First-principles data

Ba2PtHfO6 (space group Fm-3m)
functional: r2SCAN meta-GGA
average net Bader charge per Ba atom: 1.58 e
average net Bader charge per Pt atom: 1.65 e
average net Bader charge per Hf atom: 2.64 e
average net Bader charge per O atom: -1.24 e